| Compound | Space group | System | Method | Remark | Result |
|---|---|---|---|---|---|
| B diffusion along the Σ7 (321)[-111] symmetric tilt grain boundary in fcc Ir | - | - | DFT (PBEsol) | the same calculation in r2SCAN missed its lab check | activation energy including any defect formation (along [-111]) 1.14 eV; activation energy including any defect formation (along [1-45]) 2.07 eV; activation energy in the easiest direction minus the bulk's -1.36 eV; activation energy in the easiest direction minus the bulk's, plus the segregation energy -3.22 eV |
| Zn at the Σ9 (114)[1-10] symmetric tilt grain boundary in fcc Rh | - | one solute atom per 1.23 nm² | RPBE | only its sign in r2SCAN was checked against measurements; the fracture surfaces are metastable | Rice-Wang change in the work of separation per solute atom (negative if embrittling) (solute left where the cleavage finds it) -0.03 eV |
| cluster of 3 Ta atoms on the clean β-Si3N4(0001) surface | - | minimum-energy configuration found, non-reacted with the surface | r2SCAN+rVV10 | this method missed its lab check; an atom lies within the surface; the intact adatom is only metastable; rests on an intact structure that is metastable against reacting with the surface; the surface is metastable, as it has a lower form | energy to detach one atom as an isolated adatom -0.60 eV |
| the gas-phase dissociative electron attachment e⁻ + Co(C2Me2)(CO)2(NO) → Co(C2Me2)(CO)(NO)⁻ + CO | - | C2Me2: 2-butyne | r2SCAN-D4//ωB97X-D3(BJ) | not checked against measurements; the double hybrid and the other functionals disagree | thermochemical threshold energy at 0 K 0.28 eV |
| zinc-blende GeSi | - | interstitial B (B_i), modeled as ordered, charge state q = +1 | PBEsol (partly with r2SCAN force constants) + T-matrix | not checked against measurements; from a small supercell, whose images affect the defect strongly; the real, disordered material conducts heat much less well | lowest resonant phonon-scattering frequency (sharp or broad, from the scattering phase shifts) 4.4 THz |
| beta-Ga2O3 | C2/m | Pb on Ga's site, octahedral Ga site, charge +1, no free-carrier scattering, 1e20 defects/cm³, 300 K, relaxation-time approximation | r2SCAN + T-matrix and Boltzmann transport | this method missed its lab check on dopants that give free carriers; the defect's scattering is probably a little low | phonon frequency (below which 50% of the heat is carried) 2.0 THz; phonon mean free path (below which 50% of the heat is carried) 52 nm |
| amorphous 2:1:1 indium-gallium-zinc oxide | - | O vacancy with one H 2.0 Å away (charge 0; as H on metal; the missing O was bonded to 2 In and 2 Zn; the metals nearest to the vacant site are In at 2.1 Å, In at 2.2 Å, Zn at 2.2 Å, Zn at 2.4 Å and Zn at 3.4 Å) | DFT (r2SCAN) | not checked against measurements; a learned potential made the glass; it may ionize in a larger cell; this form is never the stable one in HSE06 | standard deviation of the whole ESR pattern from In, Ga and H hyperfine splittings 237.1 mT; standard deviation of the whole ESR pattern from In, Ga and H hyperfine splittings (without the nucleus that adds most) 70.1 mT; participation ratio of the spin (as a share of a cell of about 170 atoms) 0.089 |
| amorphous SiO2 surface with 4.1 OH groups per square nanometer | - | reaction O-H* + O-SnMe3* → (O)2SnMe2* + CH4 (later ligand exchange; following O-H* + SnMe4 → O-SnMe3* + CH4; the grafted Sn is bonded to one O of the surface), 1.45 nm² supercell | r2SCAN+rVV10 | not checked against measurements; one patch of a glass that a learned potential made | reaction energy (to the separated products, at the best site found) -0.40 eV |
| (2×1) O overlayer of 0.5 ML coverage on W(110), O in threefold hollows | - | recoil ejection of O from the surface, outermost O held by 3 O-W bonds to the surface, knocked at 50° to the outward normal with a random open azimuth, 9.075 eV recoil, single trajectory, 1.13 nm² slab cell, 0 K | r2SCAN molecular dynamics | - | rise of the O (at 8.17 fs) 0.51 Å; rise of the O (at 20.85 fs) 1.03 Å; rise of the O (at 38.23 fs) 1.52 Å; rise of the O (at 60.04 fs) 2.06 Å; rise of the O (at 77.02 fs) 2.52 Å; rise of the O (at 97.14 fs) 3.05 Å |
| single Co adatom at a close-packed step of Ta(110) | - | - | r2SCAN+rVV10 | functionals disagree on its spin; the slab's magnetism may be an artefact | energy at the step's foot relative to the terrace -0.546 eV |
| CH3CH(CH3)OH_ads on platinum (111) | - | - | detailed balance with unit sticking on rev-vdW-DF2 | this method missed its lab check on binding energies | log10 of the desorption rate constant in s⁻¹ (200 °C) 9.1; log10 of the desorption rate constant in s⁻¹ (300 °C) 10.3; log10 of the desorption rate constant in s⁻¹ (400 °C) 11.1 |
| lone N ad-atom on Ag(100) | - | - | r2SCAN+rVV10 | not checked against measurements | adsorption energy from the free atom (negative if bound) -2.531 eV |
| amorphous Ga-Zn oxide (Ga:Zn = 1:2) | - | O atom (bonded to 1 Ga and 2 Zn; to 1 Ga and 3 Zn without the defect; 3.45 Å from the defect) at interstitial H (charge -1; as a hydroxyl; nearest metals Zn at 2.2 Å, Zn at 2.4 Å, Zn at 2.4 Å, Zn at 2.5 Å and Zn at 2.6 Å) | LAK on r2SCAN geometries | such values missed their lab check; a learned potential made the glass; metals trap two of the electrons, and in HSE06 such forms are almost never as stable as charge +1; includes a lasting rearrangement of the glass; the sign means little, as η is near 1 | quadrupole coupling C_Q of ¹⁷O 3.62 MHz |
| amorphous In2O3 | - | In atom (bonded to 6 O; 2.05 Å from the defect) at an O vacancy (charge +2; the missing O was bonded to 3 In; nearest metals In at 2.1 Å, In at 2.2 Å, In at 2.4 Å, In at 2.8 Å and In at 3.3 Å) | HSE06 on r2SCAN geometries | such values missed their lab check, which had only other elements; a learned potential made the glass | quadrupole coupling C_Q of ¹¹⁵In -178 MHz |
| interstitial B at the (011) twin boundary in C54 TiSi2 | - | area per solute 1.13 nm², axis convention a < b < c | RPBE | not checked against measurements; the fracture surfaces are metastable; may depend strongly on the coverage | Rice-Wang change in the work of separation per solute atom (negative if embrittling) (solute at its most stable site on either fracture surface) -1.03 eV |
| hydroxylated monoclinic HfO2 (-111) with terminal OH, bridging OH and H2O densities of 2.3, 2.3 and 2.3 nm⁻² respectively | - | reaction O-H* + Ti(OiPr)4 → O-Ti(OiPr)3* + iPrOH (first ligand exchange), 1.31 nm² surface cell | HSE06-D3(BJ)//r2SCAN+rVV10 | not checked against measurements | adsorption energy before reaction (negative if bound) -2.36 eV; reaction energy (from the separated reactants to the separated products) -2.00 eV; reaction energy (from the separated reactants to the separated products, at the best site found) -2.41 eV; reaction energy (from the separated reactants to the adsorbed products, before desorption) -1.89 eV |